First-principles data

Within DFT-r2SCAN, AgGaLa [#12] is found to have an elastic constant (C44) of 27.4 GPa, an elastic constant (C55) of 25.9 GPa, an elastic constant (C66) of 35.9 GPa, an elastic constant (C15) of 11.5 GPa, an elastic constant (C25) of 6.3 GPa and an elastic constant (C35) of 6.2 GPa.
Within r2SCAN+rVV10, Ba2SrCaSb2O [Immm] is found to have an elastic constant (C44) of 21.6 GPa, an elastic constant (C55) of 20.2 GPa and an elastic constant (C66) of 47.8 GPa.
Within DFT-r2SCAN, TiZn6Zr [#187] is found to have an elastic constant (C11) of 148 GPa, an elastic constant (C12) of 109 GPa, an elastic constant (C13) of 73.6 GPa, an elastic constant (C33) of 204 GPa and an elastic constant (C44) of 48.7 GPa.
Within DFT-r2SCAN, LaRu2Sn2Y [#8] is found to have an elastic constant (C11) of 110 GPa, an elastic constant (C12) of 56.6 GPa, an elastic constant (C13) of 51.8 GPa, an elastic constant (C22) of 141 GPa, an elastic constant (C23) of 43.5 GPa and an elastic constant (C33) of 147 GPa.
Within DFT-r2SCAN, Ba3CuO9Sb2 [#36] is found to have an elastic constant (C11) of 228 GPa, an elastic constant (C12) of 70.8 GPa, an elastic constant (C13) of 66.8 GPa, an elastic constant (C22) of 212 GPa, an elastic constant (C23) of 66.5 GPa and an elastic constant (C33) of 236 GPa.
P3S4Y8 [#12] was studied in DFT-r2SCAN, where its elastic constant (C44) equals 45.2 GPa, its elastic constant (C55) equals 43.9 GPa, its elastic constant (C66) equals 42.2 GPa, its elastic constant (C15) equals 0.5 GPa, its elastic constant (C25) equals 0.8 GPa and its elastic constant (C35) equals 0.6 GPa.
BBiS4Sn [#4] was studied in r2SCAN+rVV10, where its elastic constant (C46) equals -0.1 GPa.
CuF20Sb2Xe4 [#82] was studied in r2SCAN+rVV10, where its elastic constant (C16) equals -0.1 GPa.
Within DFT-r2SCAN, GaNY3 [#63] is found to have an elastic constant (C11) of 168 GPa, an elastic constant (C12) of 52.1 GPa, an elastic constant (C13) of 45.4 GPa, an elastic constant (C22) of 140 GPa, an elastic constant (C23) of 52.1 GPa and an elastic constant (C33) of 172 GPa.
AgBi2Y [#129] was studied in r2SCAN+rVV10, where its elastic constant (C11) equals 109 GPa, its elastic constant (C12) equals 58.7 GPa, its elastic constant (C13) equals 51.7 GPa, its elastic constant (C33) equals 73.1 GPa, its elastic constant (C44) equals 27.0 GPa and its elastic constant (C66) equals 46.3 GPa.
Within DFT-r2SCAN, GaLaZn [#194] is found to have an elastic constant (C11) of 146 GPa, an elastic constant (C12) of 33.1 GPa, an elastic constant (C13) of 44.2 GPa, an elastic constant (C33) of 77.7 GPa and an elastic constant (C44) of 52.6 GPa.
Within r2SCAN+rVV10, As2SbY [#6] is found to have an elastic constant (C44) of 17.4 GPa, an elastic constant (C55) of 18.3 GPa, an elastic constant (C66) of 70.6 GPa, an elastic constant (C15) of 0.9 GPa, an elastic constant (C25) of 0.0 GPa and an elastic constant (C35) of -4.1 GPa.